We ran PBEsol on CsKH2 (R3m) and found that its lowest optical phonon at the zone centre (negative if imaginary) is 57.63 cm⁻¹, its mean electronic relative permittivity is 3.176, its long-wavelength refractive index (mean over directions) is 1.782 and its birefringence (extraordinary less ordinary index) is 0.034.